{"compound": "2H-molybdenum diselenide", "system": "Au at the Mo position", "method": "r2SCAN+rVV10", "Bader charge of the Au atom in charge state +1 [e]": 0.03, "Bader charge of the Au atom in charge state 0 [e]": 0.03, "Bader charge of the Au atom in charge state -1 [e]": 0.04}
{"compound": "zincblende aluminium phosphide", "space_group": "F-43m", "system": "Au interstitial", "method": "DFT-r2SCAN", "Bader charge of the Au atom in charge state +1 [e]": -0.73}
{"compound": "ScAl7N8", "space_group": "Cm", "system": "Au on Al's site, an ordered alloy, on the 2a site with 4 N neighbours at a mean 1.91 Å", "method": "DFT-r2SCAN", "Bader charge of the Au atom in charge state +1 [e]": 0.72, "Bader charge of the Au atom in charge state -1 [e]": 0.27, "Bader charge of the Au atom in charge state -2 [e]": 0.01}